Simulation summary

We ran r2SCAN+rVV10 on monoclinic MoO3·H2O (#14) and found that its static permittivity is 17.7.